| formula | theory | shortest distance to an N atom at the most stable adsorption site [angstrom] | height above the topmost atom of the clean surface at the most stable adsorption site [angstrom] | Bader charge at the most stable site [e] | absolute value of the Hirshfeld-projected spin moment on the adatom, most stable site [μB] |
|---|---|---|---|---|---|
| single Ga atom adsorbed on clean GaN(10-10) | r2SCAN+rVV10 | 2.04 | 1.77 | 0.44 | 0.44 |
| single Ni atom adsorbed on clean TiN(100) | r2SCAN+rVV10 | 1.81 | 1.64 | -0.27 | 0.68 |
| single Si atom adsorbed on clean AlN(10-10) | r2SCAN+rVV10 | 2.04 | 1.46 | 0.39 | 0.00 |